According to VASP (PBE) and PyCCE, the NV⁻ center in 3C-SiC with 3% ¹³C and 4.7% ²⁹Si under (+2, +2, +2)% strain has a C-13 Fermi contact constant AFC at C1 of 34.2 MHz, an average number of nuclear-spin memories per center of 0.786 and a T2* (Ramsey) of 1.62 µs.